PBEsol + Boltzmann transport predicts that cubic LiAg$_{2}$Al intermetallic (Fm-3m) (remark: the same calculation in r2SCAN missed its lab check) has an electron mean free path at 295 K, as ρλ over the phonon-limited resistivity of 18.8 nm and a current-weighted electron mean free path at 295 K of 19.7 nm.
r²SCAN with spin–orbit coupling + Boltzmann transport gives D019 Al$_{3}$Y (P6$_{3}$/mmc) (remark: the same calculation in r2SCAN missed its lab check) an electron mean free path at 295 K, as ρλ over the phonon-limited resistivity (along a) of 11.5 nm, an electron mean free path at 295 K, as ρλ over the phonon-limited resistivity (along c) of 11.9 nm, a current-weighted electron mean free path at 295 K (along a) of 12.5 nm and a current-weighted electron mean free path at 295 K (along c) of 12.9 nm.
RPBE + Boltzmann transport predicts that Li2AgIn (F-43m) (remark: the same calculation in r2SCAN missed its lab check) has an electron mean free path at 295 K, as ρλ over the phonon-limited resistivity of 10.6 nm and a current-weighted electron mean free path at 295 K of 11.0 nm.
PBEsol + Boltzmann transport gives D019 MoRh$_{3}$ (remark: the same calculation in r2SCAN missed its lab check) an electron mean free path at 295 K, as ρλ over the phonon-limited resistivity (along a) of 5.49 nm, an electron mean free path at 295 K, as ρλ over the phonon-limited resistivity (along c) of 4.51 nm, a current-weighted electron mean free path at 295 K (along a) of 7.22 nm and a current-weighted electron mean free path at 295 K (along c) of 6.15 nm.
PBEsol + Boltzmann transport predicts that D022 HfGa3 (I4/mmm) (remark: the same calculation in r2SCAN missed its lab check) has an electron mean free path at 295 K, as ρλ over the phonon-limited resistivity (along a) of 13.2 nm, an electron mean free path at 295 K, as ρλ over the phonon-limited resistivity (along c) of 13.5 nm, a current-weighted electron mean free path at 295 K (along a) of 14.0 nm and a current-weighted electron mean free path at 295 K (along c) of 14.0 nm.
PBEsol + Boltzmann transport gives gamma-TiCu (remark: the same calculation in r2SCAN missed its lab check) an electron mean free path at 295 K, as ρλ over the phonon-limited resistivity (along a) of 6.33 nm, an electron mean free path at 295 K, as ρλ over the phonon-limited resistivity (along c) of 7.03 nm, a current-weighted electron mean free path at 295 K (along a) of 6.65 nm and a current-weighted electron mean free path at 295 K (along c) of 7.12 nm.
PBEsol + Boltzmann transport gives tetragonal calcium nickel germanide CaNi$_{2}$Ge$_{2}$ (I4/mmm) (remark: the same calculation in r2SCAN missed its lab check) an electron mean free path at 295 K, as ρλ over the phonon-limited resistivity (along a) of 4.83 nm, an electron mean free path at 295 K, as ρλ over the phonon-limited resistivity (along c) of 7.31 nm, a current-weighted electron mean free path at 295 K (along a) of 5.47 nm and a current-weighted electron mean free path at 295 K (along c) of 7.73 nm.
RPBE + Boltzmann transport gives Ti$_{2}$SnC MAX phase (remark: the same calculation in r2SCAN missed its lab check) an electron mean free path at 295 K, as ρλ over the phonon-limited resistivity (along a) of 8.89 nm, an electron mean free path at 295 K, as ρλ over the phonon-limited resistivity (along c) of 9.30 nm, a current-weighted electron mean free path at 295 K (along a) of 9.52 nm and a current-weighted electron mean free path at 295 K (along c) of 9.75 nm.